DFT results

calcium dioxide (CaO2) [#15] was studied in HSE06+BSE, where its exciton binding energy (lowest direct state) equals 2.390 eV, its lowest bright exciton energy equals 4.600 eV and its n_BSE(589 nm) equals 1.817. Measurements on CaO2 (tetragonal, I4/mmm) find a refractive index of 1.895 (at 589 nm).

Within HSE06+BSE, Ba2CdWO6 [I4/m] (at 6 GPa) (remark: doubtful: the reference from which the result counts may be unsound) is found to have an exciton binding energy (lowest direct state) of 0.955 eV.

Within HSE06+BSE, M'-yttrium orthotantalate [#13] (+1.5% shear strain between [010] and [100]) is found to have an exciton binding energy (lowest direct state) of 1.109 eV, a lowest bright exciton energy of 5.500 eV and a n_BSE(589 nm) of 2.183.

h-boron nitride [#194] was studied in G0W0+BSE, where its exciton binding energy (lowest direct state) equals 0.844 eV, its lowest bright exciton energy equals 6.135 eV and its n_BSE(589 nm) equals 2.058. In experiments on it, the exciton binding energy is 149 meV (hBN, single crystal, optical absorption and cathodoluminescence) and the refractive index is 1.8 (hexagonal (graphite-like), 300 K, infrared).